Simulation summary

* Ni9Bi2S8 [No. 123]: DFT-r2SCAN bulk modulus 117 GPa
* Sc2B3C [No. 191]: DFT-PBEsol density 4.02 g/cm³, energy above competing phases -42 meV/atom, states at Fermi level 0.23 per eV per atom
* BeCuCoSi(111) surface [No. 216]: DFT-r2SCAN surface energy 1.42 J/m²
* AgInTe2 [I-42d]: HSE06+D3 computed band gap 1.12 eV [experiment: band gap = 0.97 eV (chalcopyrite, 300 K)]
* Al7CsO2N6 [No. 119]: r²SCAN+rVV10 formation energy -1.85 eV per atom
* Ta8CsSi8N20 [No. 187]: DFT-r2SCAN shear modulus 53 GPa, Young's modulus 136 GPa
* AlFe3ZrSc [No. 186]: DFT-r2SCAN formation energy -0.29 eV per atom
* orthorhombic BeSiN2(010) surface, sites: 1: the study of adsorption in the RPA (on RPBE's orbitals and r²SCAN's structures) adsorption energy of H2O in the RPA -1.22 eV
* V2Hf2NaGe2O [No. 129]: a learned potential, on a structure that the potential relaxed and DFT didn't volume by a learned potential, on a structure that it relaxed and DFT didn't 16.21 Å³ per atom, formation energy by a learned potential, on a structure that it relaxed and DFT didn't -1.069 eV per atom, energy above rivals by a learned potential, on a structure that it relaxed and DFT didn't 130 meV per atom
* W3TaNaO12 [No. 15]: SCAN density 5.77 g/cm³
* Ni5GeSb [Cmcm], (010) surface: RPBE adsorption energy of O by RPBE 2.03 eV, adsorption energy of OH by RPBE 1.14 eV, adsorption energy of O less that of OH by RPBE 0.88 eV
* CaSe [No. 166]: DFT-r2SCAN density 3.75 g/cm³, energy above competing phases 52 meV/atom, cohesive energy 4.58 eV/atom [experiment: CaSe (Fm-3m): density = 3.82 g/cm³, cohesive energy = 185 kcal/mol (six-coordinate structure)]
* cubic NiP2: DFT-r2SCAN formation energy -0.42 eV per atom [experiment: NiP2 (C2/c): formation enthalpy = -129.3 kJ/mol (298 K, relative to white phosphorus)]
* Ir2Si(10-11) surface [No. 166]: DFT-r2SCAN surface energy 1.31 J/m²
* NiMg7O8 [No. 123]: r²SCAN+U largest atomic moment 1.66 μB, magnetisation 0.00 T, lead of parallel spins over the best other order -94 meV per magnetic atom
* Mg7Zn8OsC16O48 [No. 148]: DFT-r2SCAN shear modulus 64 GPa, Young's modulus 166 GPa